First-principles data

Compound	Space group	System	Method	Remark	Result
Mo2NbTi	F-43m	Nb_Ti^× defect, 32-atom supercell	DFT (r2SCAN)	-	DOS within ~0.4 eV of EF 1.014 states/eV per atom
AlPtMg	Pnma	Al_i^× defect, 24-atom supercell	hybrid DFT (HSE06)	-	DOS within ~0.4 eV of EF 0.271 states/eV per atom
Hf3Zr2CN4	I4/mmm	Bi substituting for Zr, 1 in 10	hybrid DFT (HSE06)	doubtful	DOS within ~0.4 eV of EF 0.219 states/eV per atom
B2 cobalt aluminide	Pm-3m	-	DFT-PBEsol	-	DOS within ~0.4 eV of EF 0.474 states/eV per atom
Nb3Au2	I4/mmm	Ir substituting for Au, 10% Ir	DFT-PBEsol	-	DOS within ~0.4 eV of EF 0.691 states/eV per atom
Al16Rh7Ti6	Fm-3m	-	HISS	-	DOS within ~0.4 eV of EF 0.376 states/eV per atom
Sn4Se3STe4	Cm	-	HSEsol	-	DOS within ~0.4 eV of EF 0.175 states/eV per atom
Ir2Lu2O7 pyrochlore	-	Lu_Ir^× defect, 44-atom supercell	HSEsol	-	DOS within ~0.4 eV of EF 0.266 states/eV per atom
MoRh2O6	P42/mnm	O_i^× defect, 36-atom supercell	hybrid DFT (HSE06)	-	DOS within ~0.4 eV of EF 0.029 states/eV per atom
Ga4La9	I4/m	-	DFT-PBEsol	-	DOS within ~0.4 eV of EF 1.082 states/eV per atom; modulus of rigidity (Hill average) 16.57 GPa; VRH Young's modulus 43.98 GPa; elastic constant C11 63.67 GPa; elastic constant C12 46.36 GPa; elastic constant C13 33.25 GPa
HfNb4MoN6	R3	-	OFR2	-	DOS within ~0.4 eV of EF 0.200 states/eV per atom
AuRu2Nb2	P4/mbm	-	mBEEF	-	DOS within ~0.4 eV of EF 0.592 states/eV per atom
AlZr3S	Cmcm	S_i^× defect, 30-atom supercell	hybrid DFT (HSE06)	-	DOS within ~0.4 eV of EF 0.408 states/eV per atom
Zn2Ni6C	P4/mmm	-	vdW-DF2	doubtful: the average over energy may be far from the value at the Fermi level itself, and can even change the other way	DOS within ~0.4 eV of EF 0.602 states/eV per atom
CdZn2Co2La4	P2/m	-	DFT-PBEsol	-	DOS within ~0.4 eV of EF 0.896 states/eV per atom
AlNiRuNb	I-4m2	Al_Ni^× defect, 32-atom supercell	DFT-PBEsol	-	DOS within ~0.4 eV of EF 0.626 states/eV per atom